First-principles data

r2SCAN run on SrMg2In4 (space group I4/mmm) finished: ⟨V_Bader⟩(Sr) = 20.8 Å^3, ⟨V_Bader⟩(Mg) = 9.3 Å^3, ⟨V_Bader⟩(In) = 34.7 Å^3
r2SCAN run on NiAl (space group Pmmn) finished: ⟨V_Bader⟩(Ni) = 17.8 Å^3, ⟨V_Bader⟩(Al) = 6.0 Å^3
r2SCAN+U run on Mn2O3F (space group Amm2) finished: ⟨V_Bader⟩(Mn) = 7.2 Å^3, ⟨V_Bader⟩(O) = 11.6 Å^3, ⟨V_Bader⟩(F) = 10.9 Å^3
r2SCAN run on Cr4P3 (space group C2/m) finished: ⟨V_Bader⟩(Cr) = 10.3 Å^3, ⟨V_Bader⟩(P) = 18.5 Å^3
r2SCAN+U run on NiPdF6 (space group Fm-3m) finished: ⟨V_Bader⟩(Ni) = 8.4 Å^3, ⟨V_Bader⟩(Pd) = 10.4 Å^3, ⟨V_Bader⟩(F) = 14.7 Å^3
r2SCAN run on Y6NiAl2 (space group P-62m) finished: ⟨V_Bader⟩(Y) = 21.0 Å^3, ⟨V_Bader⟩(Ni) = 33.6 Å^3, ⟨V_Bader⟩(Al) = 39.9 Å^3
r2SCAN run on NbAl2 (space group Cmmm) finished: ⟨V_Bader⟩(Nb) = 20.2 Å^3, ⟨V_Bader⟩(Al) = 14.1 Å^3
r2SCAN run on ZrAgZn (space group P-6m2) finished: ⟨V_Bader⟩(Zr) = 15.8 Å^3, ⟨V_Bader⟩(Ag) = 20.4 Å^3, ⟨V_Bader⟩(Zn) = 16.9 Å^3
r2SCAN+rVV10 run on BiNiTe (space group P3m1) finished: ⟨V_Bader⟩(Bi) = 27.8 Å^3, ⟨V_Bader⟩(Ni) = 13.8 Å^3, ⟨V_Bader⟩(Te) = 29.1 Å^3
r2SCAN run on Ni5CuGa2 (space group Pbam) finished: ⟨V_Bader⟩(Ni) = 11.3 Å^3, ⟨V_Bader⟩(Cu) = 11.0 Å^3, ⟨V_Bader⟩(Ga) = 11.1 Å^3
r2SCAN+rVV10 run on Hg2SiSe4 (space group I-4) finished: ⟨V_Bader⟩(Hg) = 25.8 Å^3, ⟨V_Bader⟩(Si) = 8.8 Å^3, ⟨V_Bader⟩(Se) = 30.1 Å^3
r2SCAN run on PbC4O4 (space group I41/amd) finished: ⟨V_Bader⟩(Pb) = 22.4 Å^3, ⟨V_Bader⟩(C) = 9.8 Å^3, ⟨V_Bader⟩(O) = 17.9 Å^3
r2SCAN+rVV10 run on K4CePu3S8 (space group R-3m) finished: ⟨V_Bader⟩(K) = 21.1 Å^3, ⟨V_Bader⟩(Ce) = 20.3 Å^3, ⟨V_Bader⟩(Pu) = 20.9 Å^3, ⟨V_Bader⟩(S) = 33.2 Å^3
r2SCAN run on Pu2Pt2In (space group P4/mbm) finished: ⟨V_Bader⟩(Pu) = 20.5 Å^3, ⟨V_Bader⟩(Pt) = 24.4 Å^3, ⟨V_Bader⟩(In) = 24.1 Å^3
r2SCAN run on LiTcO4 (space group P-1) finished: ⟨V_Bader⟩(Li) = 3.2 Å^3, ⟨V_Bader⟩(Tc) = 11.0 Å^3, ⟨V_Bader⟩(O) = 17.3 Å^3
r2SCAN run on ZrFeIrGa (space group F-43m) finished: ⟨V_Bader⟩(Zr) = 12.5 Å^3, ⟨V_Bader⟩(Fe) = 13.3 Å^3, ⟨V_Bader⟩(Ir) = 22.2 Å^3, ⟨V_Bader⟩(Ga) = 13.5 Å^3
r2SCAN+U run on Sr6Ca2CoFe7O24 (space group Cmm2) finished: ⟨V_Bader⟩(Sr) = 15.0 Å^3, ⟨V_Bader⟩(Ca) = 12.0 Å^3, ⟨V_Bader⟩(Co) = 6.8 Å^3, ⟨V_Bader⟩(Fe) = 6.6 Å^3, ⟨V_Bader⟩(O) = 11.8 Å^3
r2SCAN run on Sr6Pd2PtN (space group P21/c) finished: ⟨V_Bader⟩(Sr) = 22.4 Å^3, ⟨V_Bader⟩(Pd) = 47.0 Å^3, ⟨V_Bader⟩(Pt) = 44.1 Å^3, ⟨V_Bader⟩(N) = 22.9 Å^3
r2SCAN+U run on SrFe2(PO4)2 (space group P21/c) finished: ⟨V_Bader⟩(Sr) = 17.0 Å^3, ⟨V_Bader⟩(Fe) = 10.3 Å^3, ⟨V_Bader⟩(P) = 2.8 Å^3, ⟨V_Bader⟩(O) = 14.6 Å^3
r2SCAN run on Sc3WRu4 (space group R-3m) finished: ⟨V_Bader⟩(Sc) = 9.7 Å^3, ⟨V_Bader⟩(W) = 15.5 Å^3, ⟨V_Bader⟩(Ru) = 20.5 Å^3
r2SCAN run on Ca2Ir4AlSi3 (space group P-4m2) finished: ⟨V_Bader⟩(Ca) = 12.4 Å^3, ⟨V_Bader⟩(Ir) = 25.9 Å^3, ⟨V_Bader⟩(Al) = 5.9 Å^3, ⟨V_Bader⟩(Si) = 11.6 Å^3
r2SCAN+U run on Cs2CoF4 (space group I4/mmm) finished: ⟨V_Bader⟩(Cs) = 33.0 Å^3, ⟨V_Bader⟩(Co) = 9.3 Å^3, ⟨V_Bader⟩(F) = 14.2 Å^3
r2SCAN run on Nb8W2Mo (space group C2/m) finished: ⟨V_Bader⟩(Nb) = 16.3 Å^3, ⟨V_Bader⟩(W) = 20.4 Å^3, ⟨V_Bader⟩(Mo) = 19.1 Å^3
r2SCAN run on HfTiAsP (space group P-6m2) finished: ⟨V_Bader⟩(Hf) = 13.4 Å^3, ⟨V_Bader⟩(Ti) = 10.1 Å^3, ⟨V_Bader⟩(As) = 24.5 Å^3, ⟨V_Bader⟩(P) = 22.0 Å^3
r2SCAN run on Ti2VZnC (space group P4/mmm) finished: ⟨V_Bader⟩(Ti) = 10.8 Å^3, ⟨V_Bader⟩(V) = 12.4 Å^3, ⟨V_Bader⟩(Zn) = 21.7 Å^3, ⟨V_Bader⟩(C) = 13.1 Å^3
r2SCAN run on La2IrPd3Sb4 (space group P-4m2) finished: ⟨V_Bader⟩(La) = 23.2 Å^3, ⟨V_Bader⟩(Ir) = 24.1 Å^3, ⟨V_Bader⟩(Pd) = 20.9 Å^3, ⟨V_Bader⟩(Sb) = 23.5 Å^3
r2SCAN run on MgPtO3 (space group R3c) finished: ⟨V_Bader⟩(Mg) = 4.5 Å^3, ⟨V_Bader⟩(Pt) = 12.9 Å^3, ⟨V_Bader⟩(O) = 11.7 Å^3
r2SCAN run on Y2Co3Al9 (space group C2/c) finished: ⟨V_Bader⟩(Y) = 15.1 Å^3, ⟨V_Bader⟩(Co) = 27.1 Å^3, ⟨V_Bader⟩(Al) = 11.8 Å^3
r2SCAN+U run on CuCoMnO4 (space group P4122) finished: ⟨V_Bader⟩(Cu) = 11.8 Å^3, ⟨V_Bader⟩(Co) = 7.4 Å^3, ⟨V_Bader⟩(Mn) = 6.9 Å^3, ⟨V_Bader⟩(O) = 10.5 Å^3
r2SCAN run on FePd4Cu3 (space group C2/m) finished: ⟨V_Bader⟩(Fe) = 11.1 Å^3, ⟨V_Bader⟩(Pd) = 15.4 Å^3, ⟨V_Bader⟩(Cu) = 11.8 Å^3
r2SCAN+rVV10 run on C12H13NO6 (space group P-1) finished: ⟨V_Bader⟩(C) = 8.3 Å^3, ⟨V_Bader⟩(H) = 4.8 Å^3, ⟨V_Bader⟩(O) = 16.9 Å^3, ⟨V_Bader⟩(N) = 13.8 Å^3
r2SCAN run on PtRh5Te8 (space group F-43m) finished: ⟨V_Bader⟩(Pt) = 27.2 Å^3, ⟨V_Bader⟩(Rh) = 18.9 Å^3, ⟨V_Bader⟩(Te) = 26.5 Å^3